Q: What does harmonic transition-state theory on RPBE//rev-vdW-DF2 give for CH3OH* → CH2OH* + H* on Rh(211) precovered with 9.4 CO/nm² (1.07 nm² cell) (remark: the barrier may be far too high, as the path may not begin at the reactant's lowest pose; the reactant is unbound in this method, so this means little)?
A: The log10 of the forward rate constant in s⁻¹ (200 °C) is 2.6, the log10 of the forward rate constant in s⁻¹ (300 °C) is 4.3 and the log10 of the forward rate constant in s⁻¹ (400 °C) is 5.5.

Task: estimate the harmonic transition-state theory on rev-vdW-DF2 result for the reaction Si2H6* → SiH3SiH2* + H* on Si-terminated PtSi(011) (axes b < a < c) precovered with 4.4 PF3 per nm² (1.58 nm² cell) (remark: this method missed its lab check on clean surfaces' barriers; the layer rearranges into a lower form than its reference; the layer has a lower arrangement that the search missed; the barrier may be too high, as the path starts above the reactants' lowest state; counts from the reactant's rearranged layer; the top may be too high, as its layer is in a higher form than the reactant's; the search may have missed a lower arrangement of the layer).
Answer: log10 of the forward rate constant in s⁻¹ (200 °C) -2.7, log10 of the forward rate constant in s⁻¹ (300 °C) -0.3 and log10 of the forward rate constant in s⁻¹ (400 °C) 1.4

Q: What does harmonic transition-state theory on optB88-vdW//rev-vdW-DF2 give for the reaction Ru(CH2CHCHCH2)(PhEt)* → Ru(PhEt)* + CH2CHCHCH2* on Ru(0001) precovered with 7.5 O per nm² (1.59 nm² cell, PhEt: ethylbenzene) (remark: the same calculation in rev-vdW-DF2 missed its lab check on clean surfaces' barriers; an adsorbate's ring lies on the surface, and has nearly left its metal; an adsorbed state may be short-lived; the barrier may be far too high, as the path may not begin at the reactant's lowest pose; DFT didn't follow the whole path; the saddle is mainly another motion than the bond's breaking; may be too fast, as any rise to the separated fragments isn't counted)?
A: The log10 of the forward rate constant in s⁻¹ (200 °C) is -6.8, the log10 of the forward rate constant in s⁻¹ (300 °C) is -2.9 and the log10 of the forward rate constant in s⁻¹ (400 °C) is -0.2.

Q: What does harmonic transition-state theory on r2SCAN+rVV10//rev-vdW-DF2 give for the reaction cyclo[C(CH2)CCHCHCH]* → cyclo[C(CH)CCHCHCH]* + H* on Si-terminated ZrSi2(021) (axes c < a < b) (remark: the same calculation in rev-vdW-DF2 missed its lab check on barriers; the barrier may be far too high, as the path may not begin at the reactant's lowest pose)?
A: The log10 of the forward rate constant in s⁻¹ (200 °C) is 3.5, the log10 of the forward rate constant in s⁻¹ (300 °C) is 5.3, the log10 of the forward rate constant in s⁻¹ (400 °C) is 6.7 and the log10 of the backward rate constant in s⁻¹ (300 °C, per site at unit coverages) is 0.9.

Q: What does harmonic transition-state theory on r2SCAN+rVV10//rev-vdW-DF2 give for the reaction AlCl2* → AlCl* + Cl* on Al-terminated D023-ZrAl3(110) (remark: the same calculation in rev-vdW-DF2 missed its lab check on barriers)?
A: The log10 of the forward rate constant in s⁻¹ (200 °C) is 9.6, the log10 of the forward rate constant in s⁻¹ (300 °C) is 10.2, the log10 of the forward rate constant in s⁻¹ (400 °C) is 10.6 and the log10 of the backward rate constant in s⁻¹ (300 °C, per site at unit coverages) is 10.3.

Task: estimate the harmonic transition-state theory on optB88-vdW//rev-vdW-DF2 result for the decomposition of Al(CH3)2Cl* to Al(CH3)2* + Cl* over Al/Sc-terminated Al3Sc(111) in the presence of coadsorbed N(CH3)2 (4.3 nm⁻²) (1.16 nm² cell) (remark: the same calculation in rev-vdW-DF2 missed its lab check on clean surfaces' barriers; the surface itself rearranges; the layer rearranges into a higher form than its reference, and a lower one may exist; an adsorbed state may be short-lived; the barrier may be far too high, as the path may not begin at the reactant's lowest pose; a lower path, on which other bonds change too, may exist; may be too fast, as any rise to the separated fragments isn't counted).
Answer: log10 of the forward rate constant in s⁻¹ (200 °C) -2.5, log10 of the forward rate constant in s⁻¹ (300 °C) 0.0 and log10 of the forward rate constant in s⁻¹ (400 °C) 1.8

Task: estimate the harmonic transition-state theory on r2SCAN+rVV10//rev-vdW-DF2 result for the reaction H2* → 2 H* on Al-terminated γ-TiAl(110) precovered with 7.3 I per nm² (1.37 nm² cell) (remark: the same calculation in rev-vdW-DF2 missed its lab check on clean surfaces' barriers; the surface itself rearranges; the layer rearranges into a lower form than its reference; an adsorbed state may be short-lived; counts from the reactant's rearranged layer; the search may have missed a lower arrangement of the layer; may include a further rebuilding of the surface; the saddle is mainly another motion than the bond's breaking; the slab's lower magnetic state isn't used).
Answer: log10 of the forward rate constant in s⁻¹ (200 °C) 2.0, log10 of the forward rate constant in s⁻¹ (300 °C) 3.4, log10 of the forward rate constant in s⁻¹ (400 °C) 4.4 and log10 of the backward rate constant in s⁻¹ (300 °C, per site at unit coverages) -11.8

Task: estimate the harmonic transition-state theory on rev-vdW-DF2 result for the reaction CHCHCHCHCHCH* + O* → CHCHCHCHCCH* + OH* on W(110) (remark: this method missed its lab check on barriers).
Answer: log10 of the forward rate constant in s⁻¹ (200 °C, per site at unit coverages) -2.5, log10 of the forward rate constant in s⁻¹ (300 °C, per site at unit coverages) 0.3, log10 of the forward rate constant in s⁻¹ (400 °C, per site at unit coverages) 2.2 and log10 of the backward rate constant in s⁻¹ (300 °C, per site at unit coverages) 3.2